DFT results

formula, symmetry, case, method, remark, "equilibrium E_a for Ru-vacancy-assisted diffusion from the ground-state site, Ru-rich [eV]", "Q (V_Ru mechanism, equilibrium, Al-rich, from the most stable site) [eV]"
Ru₂Al₃, No. 139, "dissolved Mo, rich limits from the elemental reference phases or the onset of spontaneous vacancy formation, neglecting secondary compound phases", PBEsol on r2SCAN geometries, the same calculation in r2SCAN missed its lab check; this route is in doubt, 7.23, 3.71